Simulation summary

Task: estimate the rev-vdW-DF2 on r2SCAN+rVV10 geometries result for one Ar atom on free-standing pristine monolayer 1H-WSe2 (remark: r2SCAN+rVV10 missed its lab check on the few such cases measured; bonds of the sheet break open; new bonds form within the sheet; assumes that the spin changes freely; partly strain, at r2SCAN+rVV10's lattice constant).
Answer: energy difference between the permeation transition state and the physisorbed state 9.97 eV and E(highest point of passage) − E(well inside the opening) 0.134 eV